Calculated properties

| formula | system | method | remark | net Mo growth per cycle (300 °C) [atoms/nm²] |
|---|---|---|---|---|
| thermal ALD of Mo on Mo(110) from MoCl5, then CH3CH2I, then H2 | doses: 10 Pa for 2 s then 100 Pa for 10 s then 100 Pa for 10 s, with 5 s purges | a mean-field microkinetic model on rev-vdW-DF2 (worse than guessing on published processes) | this model missed its lab check; no growth of Mo; that may be false, as this functional puts deposition too far uphill | 0.00 |